When Na substituting for Fe in FeCo2Ga [Fm-3m] (1 in 8) is calculated with r²SCAN, the net spin moment of the cell is 37.36 μB and the largest spin moment on one atom is 2.974 μB. We ran r2SCAN+rVV10 on antimony at the tin position in SrLaFeSnO6 [No. 7] (1 in 4) (remark: not the ground state) and found that its computed widest gap near the Fermi level is 1.160 eV and its computed gap between filled and empty levels is 0.000 eV. We ran r2SCAN+rVV10 on Al4P2AsSb (11-20) [No. 156] (6.0 Å film) and found that its surface energy is 0.87 J/m². When SbSeBr [No. 156] is calculated with r2SCAN+D3(BJ), the volume is 29.9 Å³ per atom. We ran r²SCAN on Hf3Pd2NiGaAl2 (010) [No. 38] (12.2 Å film) and found that its work function is 4.09 eV. We ran GGA-PBEsol on a neutral Ta-on-Ti antisite (site 2 of 2) in Ti2Nb3Ta2C7 [Cm] (42-atom cell, from the pure elements) and found that its formation energy is 0.58 eV. When the (100) surface of KHBr2 [I4/mcm] (10.9 Å film) is calculated with SCAN, the ionization energy is 7.00 eV. We ran HSE on In2GaTe2Se (100) [No. 44] (6.3 Å film) and found that its density of states within about 0.2 eV of the Fermi level is 0.243 states/eV per atom. When a neutral O interstitial in Ca2Mg3Zn [R-3m] (24-atom cell, from the pure elements) is calculated with r2SCAN+D3(BJ) (remark: doubtful), the formation energy is -4.96 eV. We ran HSE on neutral interstitial hydrogen in RbK3Na2As2 [No. 156] (32-atom cell) (remark: doubtful) and found that its net spin moment of the cell is 1 μB. When YS2 [No. 12] is calculated with HSE, the computed band gap is 2.87 eV. When HfTiZr2Se2O10 [Cm] is calculated with SevenNet-l3i5 (machine-learned potential) (remark: doubtful: it includes the strain energy of another functional's geometry), the formation energy is -2.09 eV per atom.